[MACE-MPA-0+D3(BJ) (machine-learned potential)] Rb2LiAlH6 [#164], neutral aluminum on the lithium site, 60-atom supercell, referenced to the pure elements: E_f = 2.97 eV
[PBEsol] NaCu3ZrTeSeS2 [#8]: cell volume per atom = 21.6 Å^3/atom
[r2SCAN+rVV10] AgAlTe2 [I-42d], V substituting for Al, 1 in 8: total magnetic moment per cell = 2 μB, largest atomic spin magnetic moment = 2.080 μB
[r2SCAN+SOC] SnSi7C8 [Pmm2]: E_f = -0.16 eV per atom
[PBEsol] CsPbCl2Br [#127] (remark: without LO-TO splitting): highest optical phonon frequency at Γ = 236 cm^-1
[BEEF-vdW] Mo3Se3I [#148]: electronic density of states near the Fermi level (within about 0.4 eV) = 0.508 states/eV per atom
[PET-OMAD-S (machine-learned potential)] ZrPt6Zn5 [#65], (0 1 0) slab, d_slab = 6.0 Å: surface energy = 1.61 J m-2
[HSE06] Mg2Pt3Al [#65], (0 1 0) slab, d_slab = 6.2 Å: electron work function = 4.38 eV